{"formula": "tetragonal BiTe3Y4", "sg": "I4/mmm", "case": "neutral antisite Bi on the Te sublattice (Bi_Te) (site 1 of 2), 40-atom cell, chemical potentials of the pure elements", "xc": "LDA", "remark": "doubtful: it includes the strain energy of another functional's geometry", "formation energy E_f [eV]": 0.61}
{"formula": "tetragonal Sn4TaTi", "sg": "I4/mcm", "case": "neutral antisite Sn on the Ti sublattice (Sn_Ti), 24-atom cell, chemical potentials of the pure elements", "xc": "PBEsol", "formation energy E_f [eV]": 0.97}
{"formula": "trigonal O6SrTeZr", "sg": "P312", "case": "neutral O monovacancy (V_O), 27-atom cell, chemical potentials of the pure elements", "xc": "r2SCAN", "formation energy E_f [eV]": 3.34}
{"formula": "Ca2LaCu4Ga2", "sg": "C2/m", "case": "neutral Cu vacancy (10-fold site), 27-atom cell, from the pure elements", "xc": "HSE06", "remark": "doubtful: it includes the strain energy of another functional's geometry", "formation energy E_f [eV]": 0.57}